Crystal & Space group & Case & Functional & Remark & Result \\
\hline
Sc_Mo in free-standing monolayer 2H-MoTe$_2$ & - & - & hybrid DFT (HSE06) & such sites, shapes and spins missed their lab check & d$_{NN}$(Sc–Te), q = +1 2.82 Å; net atomic charge of Sc from Bader analysis, charge state +1 1.59 e; d$_{NN}$(Sc–Te), q = 0 2.83 Å; net atomic charge of Sc from Bader analysis, charge state 0 1.59 e; d$_{NN}$(Sc–Te), q = -1 2.82 Å; net atomic charge of Sc from Bader analysis, charge state -1 1.58 e \\
RhAl & Pm-3m & free-standing 0.63 nm thick (110) film, 3 atomic layers & PBEsol + non-self-consistent spin-orbit coupling on rescaled r2SCAN geometries & - & density of states at the Fermi level 0.489 states/(eV atom) \\
polar orthorhombic (Pca21) ZrO2 with Si on 6.25% of the cation sites & - & clamped to the polar phase's (001) plane at -3% biaxial strain, in its own lowest orientation, one quasi-random Zr30Si2O64 cell & HSE06 on r2SCAN+rVV10 geometries & not checked against measurements & HOMO offset relative to the polar Pca2_1 film, with levels aligned at the anions -0.09 eV; anion-aligned conduction band edge, with the polar Pca21 film's conduction band edge as zero -0.11 eV \\
amorphous HfO$_2$ surface at a coverage of 6.7 OH per nm² & - & Cl atom (in ClF, which has no bond to the surface; bonded to F) of reacted ClF3 (split into ClF (with no bond to the surface) and 2 × F (on Hf)), coverage 0.84 × 10¹⁴ cm⁻² & r2SCAN ΔSCF on r2SCAN+rVV10 geometries & its lab check passed, but had no case like this; one small patch, and a learned potential made the glass; other products may be lower; less sure, as electrons probably drifted into a level that the hole pulls down & Cl 2p3/2 XPS binding energy referred to the vacuum level of the surface before adsorption and calibrated to a single measured peak 205.24 eV \\
NiSi(010) (clean surface, Pnma indexing, b = shortest axis) & - & surface Si atom (bonded to 4 Ni and Si, and to C of the adsorbate; 0.2 Å above the adsorbate-free surface's top heavy atom) beside reacted Pt(MeCp)Me3 (split into C8H13Pt (on Si) and CH3 (on Si)), coverage 0.89 × 10¹⁴ cm⁻² & RPBE ΔSCF on r2SCAN+rVV10 geometries & its lab check passed, but had no case like this; the thin slab distorts; the surface is metastable, as it has a lower form; other products may be lower & BE(Si 2p3/2) relative to the Fermi edge with single-line experimental calibration 99.34 eV; Si 2p3/2 core-level shift with respect to the substrate line -0.34 eV \\
formation of Ti(N(CH3)2)2Cl* and AlCl4* from Ti(N(CH3)2)2Cl2* and AlCl3* on the Al termination of γ-TiAl(110) & - & - & r2SCAN+rVV10//rev-vdW-DF2 & the same calculation in rev-vdW-DF2 missed its lab check; the slab's lower magnetic state isn't used; further bonds break past the saddle & barrier height from the separately adsorbed reactants 1.03 eV \\
bare Ru(0001) & - & surface Ru atom (bonded to 9 Ru, and to N of the adsorbate; 0.1 Å above the adsorbate-free surface's top heavy atom; one of 2 alike) beside intact adsorbed N2O, coverage 0.99 per nm² & PBEsol ΔSCF on r2SCAN+rVV10 geometries & at best metastable, as a reacted form is lower & BE(Ru 3d5/2) relative to the Fermi edge with single-line experimental calibration 279.84 eV; Ru 3d5/2 core-level shift with respect to the substrate line -0.15 eV \\
hydroxylated α-Al2O3(0001), with 15.3 bridging OH per nm² & - & band of the antisymmetric Mo-F stretch of F bonded to Mo (the lower in wavenumber of 2 such; 2 modes per cell) at the reacting site after the step O-MoF5* + H2O → O-MoF4(OH)* + HF (earlier: MoF6 binds at O-H and loses F as HF), 1.4 nm² cell & DFT (PBEsol) & not checked against measurements; the product may have lower forms; less sure, as it couples to atoms that were held; rough, from few k-points & sum of the two in-plane components of the infrared intensity per cell 120 km/mol \\
a-InGaZnO$_4$ (cooling rate 3 K/ps) & - & In atom (bonded to 6 O; 2.71 Å from the defect) at interstitial H (charge -1; as a hydroxyl; nearest metals Ga at 2.4 Å, Zn at 2.5 Å, Zn at 2.6 Å, In at 2.7 Å and In at 2.8 Å) & LAK on r2SCAN geometries & such values missed their lab check, which had only other elements; a learned potential made the glass; metals trap two of the electrons, and in HSE06 such forms are almost never as stable as charge +1; includes a lasting rearrangement of the glass & ¹¹⁵In quadrupolar coupling constant C_Q 106 MHz \\
non-defect O atom near the interface of a-InGaZn$_4$O$_7$ with an a-Al$_2$O$_3$ overlayer & - & 6.7 Å into the amorphous InGaZn4O7 from interface 2, total charge +1, reaction: O-H → H on another O, sought towards the channel's middle & HISS & one path at one site in one model; the products have a lower arrangement; not checked against measurements & reverse activation energy 0.54 eV; reaction energy (negative = exothermic) 0.17 eV \\
zinc-blende cadmium sulfide & F$\bar{4}$3m, No. 216 & Sn dopant on a S site & DD-RSH-CAM & - & minimum Sn–S interatomic distance in charge state +4 2.57 Å; Sn dopant offset from the lattice site at q = +4 2.05 Å; minimum Sn–Cd interatomic distance in charge state +1 2.93 Å; Sn dopant offset from the lattice site at q = +1 0.02 Å; minimum Sn–Cd interatomic distance in charge state 0 2.72 Å; Sn dopant offset from the lattice site at q = 0 0.05 Å \\
α-quartz silica & - & N-B pair (N$_{O}$–B$_{Si}$), charge +1, spin 1/2, about C1 symmetry, nucleus: O with 1 B at 1.32 Å and 1 Si at 1.65 Å, 2.4 Å from the atom with the most spin & hybrid DFT (HSE06) & - & p-projected spin magnetization within the atom's PAW sphere 0.008 electrons \\
gaseous BF2(NH2) & - & name: aminodifluoroborane & r2SCAN-D4//ωB97X-D3(BJ) & not checked against measurements & IE_ad 10.76 eV \\
zinc-blende aluminum arsenide & F$\bar{4}$3m, No. 216 & Ag dopant on an Al site & hybrid DFT (HSE06) & - & minimum Ag–As interatomic distance in charge state -2 2.51 Å; Ag dopant offset from the lattice site at q = -2 0.06 Å \\
Zr(NMe2)4 adsorbed on amorphous Si3N4 with 4.3 NH2 and 4.3 NH per nm² & - & molecular adsorption, coverage 0.86 nm⁻² & r2SCAN+rVV10 & partly dissociated, with a bond stretched by over 18%; one small patch, and a learned potential made the glass; the surface is metastable, as it has a lower form; a bond of the surface opens & shortest Zr-N bond length between adsorbate and surface 2.40 Å; shortest N-Si bond length between adsorbate and surface 1.82 Å; maximum change in Zr–N bond length upon adsorption 0.388 Å; maximum change in C–N bond length upon adsorption 0.040 Å; maximum change in C–H bond length upon adsorption -0.012 Å \\
Pt(CO)$_2$(NH$_3$)(g) dissociating to Pt(CO)(NH$_3$)(g) and CO(g) & - & - & PBE0-D3(BJ)//ωB97X-D3(BJ) & not checked against measurements & dissociation energy at 0 K 0.79 eV \\